DFT results

Calculations on germanium carbide in P6$_{3}$/mmc, No. 194 with DFT-LDA yield an average volume per atom of 15.3 Å³/atom.

Calculations on the point defect Se$_{Cl}$ in CaFCl in Pmmn, No. 59 (12.5% Se doping, +1.2% biaxial strain in the (100) plane) with PBE+D3 yield a cell spin magnetic moment of 1 μ_B and a maximum atom-resolved spin moment of 0.710 μ_B.

With DFT (PBEsol), we obtain for the point defect Nb$_{V}$ in Ta$_{2}$V$_{3}$Mn in R-3m, No. 166 (1/12 substitution) a lattice parameter a of 5.004 Å, a lattice parameter c of 11.94 Å, an average distance from the impurity site to the 6 nearest atoms of 2.532 Å and a volume change per atom of 1.590 %.

With optB88-vdW, we obtain for the neutral point defect V$_{Te}$ (site 5 of 6) in a sheet of Bi$_{3}$SbTe$_{6}$ (calculated in a cell of 20 atoms) (remark: doubtful) an electron affinity (EA) of 4.53 eV.

With HSE06@PBE, we obtain for a (11-20)-oriented surface of PbSnSTe in R3m, No. 160 (slab thickness = 8.8 Å) a theoretical minimum direct band gap of 1.557 eV.

With DFT-LDA, we obtain for a (100)-oriented surface of CaMnSi in P4/nmm, No. 129 (slab thickness = 5.9 Å) a theoretical electronic band gap of 0.00 eV.

Calculations on AlGa2PAs2 in P1 with r2SCAN meta-GGA (remark: doubtful: it includes the strain energy of another functional's geometry) yield a formation energy per atom of -0.53 eV atom⁻¹.

With PBE+D3(BJ), we obtain for a 2D slab of VOClBr in Imm2, No. 44 (3 ML) (remark: doubtful) a work function φ of 5.85 eV.

Calculations on a (100)-oriented surface of LaIrSi$_{3}$ in I4mm, No. 107 (slab thickness = 6.4 Å) with PET-OMat-S (machine-learned potential) yield a surface energy γ of 1.21 J/m².

With DFT (PBEsol), we obtain for the point defect Nb$_{Ti}$ in osbornite (titanium mononitride) (3.7% Nb-doped) an average DOS within approximately ±0.4 eV of the Fermi level of 0.401 states/eV per atom.

With r2SCAN meta-GGA, we obtain for a (001)-oriented surface of MoGeSi in Cmcm, No. 63 (slab thickness = 11.6 Å) a work function φ of 4.22 eV.

With DFT (PBEsol), we obtain for the neutral point defect V$_{O}$ (next to 1 Sn and 1 Ti) in Ba$_{2}$TiSnO$_{6}$ in Amm2, No. 38 (40-atom supercell, referenced to the pure elements) a ΔE$_{f}$ of 4.28 eV.

Calculations on a (0001)-oriented surface of lonsdaleite germanium (16.7-Å-thick slab passivated with hydrogen) with HSE06 hybrid DFT yield a theoretical minimum direct band gap of 0.518 eV.

Calculations on the neutral point defect V$_{S}$ in a sheet of tin(IV) sulfide (calculated in a cell of 36 atoms) with PBE+D3 (remark: doubtful) yield an electron affinity (EA) of 5.38 eV.

With DFT (PBE), we obtain for In substituting for Ge (site 2 of 2) in Ge3SiO8 in C2 (1 in 6) (remark: doubtful: it includes the strain energy of another functional's geometry) an energy of substitution of 2.97 eV.

With PW91, we obtain for a (100)-oriented surface of Na$_{4}$PdPtAs$_{4}$ in C2/m, No. 12 (slab thickness = 20.4 Å) (remark: doubtful: it includes the strain energy of another functional's geometry) a surface energy γ of 0.28 J/m².